Calculated properties

When Pt8Ni [I4/mmm] is calculated with DFT-PBEsol, the bulk modulus is 280 GPa.
We ran DFT-PBEsol on CaAgAsO4 [I-4] and found that its bulk modulus is 50 GPa.
When Hf6GaSb2 [P-62m] is calculated with PET-MAD-S 1.6 (machine-learned potential), the bulk modulus is 115 GPa.
When PtNi3 [R-3m] is calculated with EAM (force field), the bulk modulus is 211 GPa.
We ran PET-OMat-S (machine-learned potential) on YRhSb [F-43m] and found that its bulk modulus is 97 GPa.
When Fe5Pd [P2/m] is calculated with DFT-PBEsol, the bulk modulus is 200 GPa.
We ran SevenNet-0 (machine-learned potential) on V3Ni2Ir [C2/m] and found that its bulk modulus is 165 GPa.
We ran PET-MAD-S 1.6 (machine-learned potential) on Ca2IrPdZn [Imm2] and found that its bulk modulus is 77 GPa.
We ran rigid-ion Morse (force field) on Li2ZnGeO4 [Pmn21] and found that its bulk modulus is 113 GPa.
When Cs3K3TeS2Se3 [R3] is calculated with DFT-PBEsol, the bulk modulus is 15 GPa.
We ran SevenNet-l3i5+D3(BJ) (machine-learned potential) on AgBi2O3F [P21/m] and found that its bulk modulus is 56 GPa.
We ran SevenNet-l3i5+D3(BJ) (machine-learned potential) on ordered In0.5Al0.5As0.125P0.625Sb0.25 [P1] and found that its bulk modulus is 63 GPa.